Crystal & Functional & Result \\
\hline
InP, doped with 10^18.4 cm⁻³ Mg, grown at 1000 °C with anion share 0.9 & our DFT code (r2SCAN) & log₁₀(p/cm⁻³) 18.31; thermodynamic supersaturation -0.217 eV \\
WSe2–MoSe2 alloy (40% MoSe2) doped with Nb to 10^20.6 cm⁻³ and grown at 1100 °C at anion share 0.65 & VASP (PBEsol with hybrid band edges) & log₁₀(p/cm⁻³) 20.60; acceptor energy level 0.142 eV; thermodynamic supersaturation -0.145 eV \\
(Zn, Te)-codoped GaSb (10^20.4 and 10^20.3 cm⁻³, respectively) grown at 475 °C and an anion share of 0.9 & VASP (PBEsol with hybrid band edges) & log₁₀(p/cm⁻³) 19.71; log₁₀(compensating charge density/cm⁻³) 19.65; log10 of the solubility limit in cm⁻³ 20.57; thermodynamic supersaturation -0.0141 eV \\
Mg-doped CuGaO2 (10^20.5 cm⁻³) grown at 650 °C with an anion share of 0.55 and a Cu share of 1 & VASP (PBEsol) & log₁₀(p/cm⁻³) 19.44; log₁₀(compensating charge density/cm⁻³) 14.38 \\